DFT results

At the r2SCAN with spin–orbit coupling level, C10H10B2N4 (No. 11) shows a magnitude of the valence-band spin splitting of 0.00 meV, a valence-band linear Rashba/Dresselhaus spin-splitting coefficient of 0.00 eV Å, a spin splitting ΔCB of 0.00 meV and a coefficient α of the linear-in-k spin splitting in the conduction band of 0.00 eV Å.